Simulation summary

r²SCAN+D3(BJ) predicts that an As-on-N substitution (site 1 of 3) in N5S5Cl in C2/c, #15 (1 out of 20) has a unit-cell parameter a of 8.082 Å, a cell length b of 14.25 Å, a length of lattice vector c of 7.155 Å, an avg. dopant–NN distance (2 neighbors) of 2.188 Å and a ΔV_atom/V_atom of 1.922 %.

hybrid DFT (HSE06) predicts that Ga substituting for Ge in RbGeFBr2 in P21/m (1 in 6) has a unit-cell parameter a of 5.744 Å, a cell length b of 8.133 Å, a length of lattice vector c of 8.195 Å, a mean separation between the doped site and its nearest neighbour (NN) of 1.815 Å and a ΔV_atom/V_atom of -0.005 %.

DFT (r2SCAN) predicts that Pb substituting for Sn in CaLaAuSn in F-43m (1 in 8) has a unit-cell parameter a of 7.643 Å, an avg. dopant–NN distance (8 neighbors) of 3.336 Å and a ΔV_atom/V_atom of 0.239 %.

DFT-PBEsol predicts that PdSn4 in C2/m, #12 has a unit-cell parameter a of 9.070 Å, a cell length b of 9.174 Å and a length of lattice vector c of 5.660 Å.

DFT (r2SCAN) gives Sc4Pd5Ag in P4/mmm, #123 a unit-cell parameter a of 3.320 Å, a length of lattice vector c of 15.82 Å, a density of 7.808 g/cc, a mean nearest-neighbour (NN) spacing of 2.809 Å and a shortest nearest-neighbor distance of 2.747 Å.

DFT (r2SCAN) gives ZnGa2O4 in I41/amd a unit-cell parameter a of 5.903 Å and a length of lattice vector c of 8.347 Å.

DFT (r2SCAN) predicts that Mg3Zn8Al in Cm, #8 has a unit-cell parameter a of 8.888 Å, a cell length b of 5.132 Å and a length of lattice vector c of 8.842 Å.

rev-vdW-DF2 gives W3MoS3Se5 in P3m1, #156 a unit-cell parameter a of 3.250 Å and a length of lattice vector c of 25.65 Å.

DFT (r2SCAN) predicts that an In-on-Pd substitution (site 1 of 5) in MgPd14Sb in P4/mmm, #123 (1 out of 28) has a unit-cell parameter a of 5.618 Å, a length of lattice vector c of 7.810 Å, an avg. dopant–NN distance (12 neighbors) of 2.802 Å and a ΔV_atom/V_atom of 0.969 %.

DFT-PBEsol predicts that V2CS in P63/mmc, #194 has a unit-cell parameter a of 3.074 Å and a length of lattice vector c of 10.66 Å.

DFT (r2SCAN) predicts that an In-on-Zn substitution in spinel Sc2ZnO4 (1 out of 4) has a unit-cell parameter a of 8.812 Å, an avg. dopant–NN distance (4 neighbors) of 2.159 Å and a ΔV_atom/V_atom of 2.962 %.

DFT-PBEsol gives an Ag-on-Pd substitution (next to 3 Co, 3 Ni and 6 Pd) in CoPd2Ni4 in R3m, #160 (with 12.5% silver) a unit-cell parameter a of 2.580 Å, a length of lattice vector c of 43.22 Å, an avg. dopant–NN distance (12 neighbors) of 2.616 Å and a ΔV_atom/V_atom of 0.565 %.

DFT-PBEsol gives ScFe4Si2 in P42/mnm, #136 a unit-cell parameter a of 6.794 Å, a length of lattice vector c of 3.704 Å, a density of 6.302 g/cc, a mean nearest-neighbour (NN) spacing of 2.346 Å and a shortest nearest-neighbor distance of 2.283 Å. In the lab, it shows a = 6.947, c = 3.796 Å (ZrFe4Si2 type, X-ray diffraction).

DFT (r2SCAN) predicts that an Au-on-Co substitution in γ′-TaCo3 (1 out of 24) has a unit-cell parameter a of 3.624 Å, an avg. dopant–NN distance (12 neighbors) of 2.625 Å and a ΔV_atom/V_atom of 1.965 %.

DFT (r2SCAN) predicts that Nb3Mo13 in Pm-3m, #221 has a unit-cell parameter a of 6.349 Å, a density of 9.899 g/cc, a mean nearest-neighbour (NN) spacing of 2.742 Å and an average distance from Nb to its 8 nearest neighbors of 2.754 Å.

DFT (r2SCAN) gives Ag3SbTe4 in Pmn21, #31 a unit-cell parameter a of 9.047 Å, a cell length b of 7.840 Å and a length of lattice vector c of 7.484 Å.

DFT-PBEsol predicts that a Ca-on-Sn substitution in tin disulfide in I41/amd, #141 (1 out of 8) has a unit-cell parameter a of 7.345 Å, a length of lattice vector c of 10.70 Å, an avg. dopant–NN distance (6 neighbors) of 2.806 Å and a ΔV_atom/V_atom of 3.560 %.

hybrid DFT (HSE06) predicts that LaSb2O4Br in P4/mmm has a unit-cell parameter a of 3.861 Å, a length of lattice vector c of 9.228 Å, a density of 6.351 g/cc, a mean nearest-neighbour (NN) spacing of 2.369 Å and an average distance from Br to its 20 nearest neighbors of 3.594 Å.

DFT (r2SCAN) gives a Pt-on-Ir substitution (next to 12 Ir) in RuIr7 in Fm-3m, #225 (1 out of 28) a unit-cell parameter a of 7.678 Å, an avg. dopant–NN distance (12 neighbors) of 2.735 Å and a ΔV_atom/V_atom of 0.224 %.

DFT (r2SCAN) predicts that Ni15SiAl16 in Fm-3m, #225 has a unit-cell parameter a of 11.50 Å.

DFT (r2SCAN) predicts that a Bi-on-Cd substitution in Cd2Sn2PSb3 in C2, #5 (with 8.33% bismuth) has a unit-cell parameter a of 14.06 Å, a cell length b of 6.492 Å, a length of lattice vector c of 6.417 Å, an avg. dopant–NN distance (4 neighbors) of 2.981 Å and a ΔV_atom/V_atom of 1.600 %.

r²SCAN+D3(BJ) gives Nb3Te2 in I4/mmm, #139 a unit-cell parameter a of 3.493 Å and a length of lattice vector c of 18.22 Å.

DFT (r2SCAN) gives CoPd4 in C2/m a unit-cell parameter a of 4.717 Å, a cell length b of 2.724 Å, a length of lattice vector c of 11.20 Å, a density of 11.30 g/cc, a mean nearest-neighbour (NN) spacing of 2.645 Å and an average distance from Co to its 12 nearest neighbors of 2.658 Å.

DFT (r2SCAN) predicts that Si substituting for Ga (site 1 of 2) in Ga2Al3P5 in R3m (16.7% Si) has a unit-cell parameter a of 3.855 Å, a length of lattice vector c of 47.08 Å, an avg. dopant–NN distance (4 neighbors) of 2.278 Å and a ΔV_atom/V_atom of -0.712 %.